First-principles data

r2SCAN+SOC predicts that a neutral La vacancy (V(La)) in hexagonal Al₃Cu₂La [P6/mmm, no. 191] (72-atom cell) has a near-Fermi-level density of states (DOS, window half-width ≈ 0.4 eV) of 0.298 states/eV per atom. BEEF-vdW gives cubic Ni₃VSe₄ [P-43m, no. 215] a near-Fermi-level density of states (DOS, window half-width ≈ 0.4 eV) of 0.864 states/eV per atom. HISS predicts that a neutral Sb vacancy (site 3 of 4) in Zr3Pd4Sb4 [P1] (33-atom cell) has a near-Fermi-level density of states (DOS, window half-width ≈ 0.4 eV) of 0.243 states/eV per atom. PBEsol gives neutral antisite Ga on the La sublattice (Ga(La)) in triclinic Ga₂LaSr [P-1, no. 2] (32-atom cell) a near-Fermi-level density of states (DOS, window half-width ≈ 0.4 eV) of 0.750 states/eV per atom. LDA gives neutral interstitial H (Hᵢ) in monoclinic Mn₂TaS₆ [C2/m, no. 12] (27-atom cell) a near-Fermi-level density of states (DOS, window half-width ≈ 0.4 eV) of 0.419 states/eV per atom, a spin polarisation near the Fermi level of -63.50 %, a cell spin magnetic moment of 14.36 μ_B and a largest on-site spin moment of 2.577 μ_B. PBEsol predicts that a neutral Sc vacancy (V(Sc)) (site 3 of 3) in monoclinic Sc₅Se₈ [C2/m, no. 12] (26-atom cell) (remark: doubtful: the cell, or its vacuum, may be too small for this result) has a near-Fermi-level density of states (DOS, window half-width ≈ 0.4 eV) of 0.418 states/eV per atom. HSEsol gives Nb-site Pb (Pb(Nb)) (site 1 of 3) in tetragonal Nb₃Zr₃C₂N₄ [P4mm, no. 99] (1 in 12) a near-Fermi-level density of states (DOS, window half-width ≈ 0.4 eV) of 0.277 states/eV per atom. BLYP predicts that orthorhombic Al₃Ni₂CoZr₂Hf [Amm2, no. 38] has a near-Fermi-level density of states (DOS, window half-width ≈ 0.4 eV) of 0.749 states/eV per atom and a mixing energy relative to Zr₃CoNi₂Al₃ and Hf₃CoNi₂Al₃ in the P-62m structure of -0.028 meV per atom. HSE12s predicts that a neutral Cu vacancy (V(Cu)) in tetragonal Cu₄SrAs₂ [P4₂/mnm, no. 136] (28-atom cell) has a near-Fermi-level density of states (DOS, window half-width ≈ 0.4 eV) of 0.155 states/eV per atom. PBEsol gives a neutral Y vacancy (V(Y)) in tetragonal PtYCa₂Sr [P4/mmm, no. 123] (30-atom cell) a near-Fermi-level density of states (DOS, window half-width ≈ 0.4 eV) of 0.873 states/eV per atom. r2SCAN+D4+SOC predicts that monoclinic La₄SbAs₂Te [P2/m, no. 10] has a near-Fermi-level density of states (DOS, window half-width ≈ 0.4 eV) of 0.310 states/eV per atom. PBEsol gives neutral interstitial H (Hᵢ) in tetragonal AgZr₅ [P4/mmm, no. 123] (24-atom cell) a near-Fermi-level density of states (DOS, window half-width ≈ 0.4 eV) of 1.011 states/eV per atom. AM05 gives neutral antisite Au on the Pt sublattice (Au(Pt)) in monoclinic Au₆PtMg [C2/m, no. 12] (32-atom cell) a near-Fermi-level density of states (DOS, window half-width ≈ 0.4 eV) of 0.318 states/eV per atom. GFN1-xTB (tight binding) predicts that γ-Ti₃O₅ has a near-Fermi-level density of states (DOS, window half-width ≈ 0.4 eV) of 1.381 states/eV per atom. PBEsol gives Pd-site Y (Y(Pd)) in δ-Al₃Pd₂ (1 in 18) a near-Fermi-level density of states (DOS, window half-width ≈ 0.4 eV) of 0.262 states/eV per atom. r2SCAN+rVV10 predicts that tetragonal Pd₂Mg₄Ca [P4₂/mnm, no. 136] has a near-Fermi-level density of states (DOS, window half-width ≈ 0.4 eV) of 0.406 states/eV per atom. optPBE-vdW gives Cr-site Co (Co(Cr)) in orthorhombic CrMo₃WC₅ [Amm2, no. 38] (1 in 5) a near-Fermi-level density of states (DOS, window half-width ≈ 0.4 eV) of 0.284 states/eV per atom. r²SCAN predicts that a neutral Pt vacancy (V(Pt)) in tetragonal Pt₄CaSi₂ [P4₂/mnm, no. 136] (28-atom cell) has a near-Fermi-level density of states (DOS, window half-width ≈ 0.4 eV) of 0.379 states/eV per atom. PBEsol predicts that Pt-site Co (Co(Pt)) in trigonal In₂PtMg₆ [P31m, no. 157] (1 in 6) has a near-Fermi-level density of states (DOS, window half-width ≈ 0.4 eV) of 0.383 states/eV per atom. LDA predicts that Nb substituting for Mo in alpha-MoB2 [P6/mmm] (25% Nb) has a near-Fermi-level density of states (DOS, window half-width ≈ 0.4 eV) of 0.448 states/eV per atom. HSE06 predicts that a neutral Rh vacancy (V(Rh)) in tetragonal RhTa [P4/nmm, no. 129] (32-atom cell) has a near-Fermi-level density of states (DOS, window half-width ≈ 0.4 eV) of 0.613 states/eV per atom. LDA gives tetragonal Ni₄MgP₂ [P4₂/mnm, no. 136] a near-Fermi-level density of states (DOS, window half-width ≈ 0.4 eV) of 0.525 states/eV per atom. optB86b-vdW predicts that monoclinic In₃Rh₂La₂ [C2/m, no. 12] has a near-Fermi-level density of states (DOS, window half-width ≈ 0.4 eV) of 0.648 states/eV per atom. r²SCAN gives Fe-site Zn (Zn(Fe)) in tetragonal NiPt₂Fe [P4mm, no. 99] (1 in 8) a near-Fermi-level density of states (DOS, window half-width ≈ 0.4 eV) of 0.793 states/eV per atom, a spin polarisation near the Fermi level of -47.56 %, a cell spin magnetic moment of 32.74 μ_B and a largest on-site spin moment of 3.282 μ_B.